DFT results

Rb2N2O3Se2S [Pm], -0.8% biaxial strain in the (001) plane; PBE (remark: doubtful); directionally averaged hole effective mass (harmonic mean): 2.976 mₑ
cadmium(II) sulfide [P63mc]; PBEsol; directionally averaged hole effective mass (harmonic mean): 0.321 mₑ; vs experiment: CdS (phase not stated): hole mass = 0.81 m_e (1.7 K, cyclotron resonance)
ScGe2SbSe5 [P3m1]; rev-vdW-DF2 (remark: doubtful); directionally averaged hole effective mass (harmonic mean): 0.842 mₑ
ZnIn2SiO6 [I4/m]; LDA (remark: doubtful); directionally averaged hole effective mass (harmonic mean): 1.369 mₑ
PbSb2O6-type SrSb2O6 [P-31m], -3% uniaxial strain along [0001]; PBE+D3(BJ) (remark: doubtful); directionally averaged hole effective mass (harmonic mean): 3.549 mₑ
ordered PbZr0.5Ti0.5O3 [P4/mmm], at 3 GPa; PBE; directionally averaged hole effective mass (harmonic mean): 0.457 mₑ
Ga2AlPAs2 [Imm2], +0.5% biaxial strain in the (001) plane; mBJ; directionally averaged hole effective mass (harmonic mean): 0.279 mₑ
Hf2ZrSiO8 [P2], on the lattice of Hf2ZrTiO8; SCAN (remark: doubtful); directionally averaged hole effective mass (harmonic mean): 3.715 mₑ
CdAlS2Cl [P2/m], at 4.5 GPa; PBE; directionally averaged hole effective mass (harmonic mean): 0.892 mₑ
B2PN [P-4m2]; r²SCAN; directionally averaged hole effective mass (harmonic mean): 0.274 mₑ
MgZn3O4 [P3m1], +1.6% biaxial strain in the (0001) plane, other dimensions held; WC; directionally averaged hole effective mass (harmonic mean): 0.600 mₑ
ordered Ga0.4Al0.6P0.6As0.4 [Cm], -3% biaxial strain in the (100) plane; PBE+D3; directionally averaged hole effective mass (harmonic mean): 0.250 mₑ
Ba3ZrHf2O9 [P4/mmm], +3% uniaxial strain along [001], other dimensions held; LDA (remark: doubtful); directionally averaged hole effective mass (harmonic mean): 1.232 mₑ
ordered MoS1.5Se0.5 [P3m1], +3% biaxial strain in the (0001) plane; GFN1-xTB (tight binding) (remark: doubtful: it relaxed to a cell whose proportions differ from the given one's by over 8%); directionally averaged hole effective mass (harmonic mean): 1.238 mₑ; elastic strain energy: 17.54 meV atom⁻¹; half-trace of the in-plane stress tensor (compression negative): 4.841 GPa
ordered In0.5Al0.5N [Pna21], +2% uniaxial strain along [010]; PBE; directionally averaged hole effective mass (harmonic mean): 0.468 mₑ; elastic strain energy: 3.308 meV atom⁻¹; σ_uniaxial (tensile > 0): 4.130 GPa
SnSi6C7 [R3m], at 4 GPa; PBEsol; directionally averaged hole effective mass (harmonic mean): 0.572 mₑ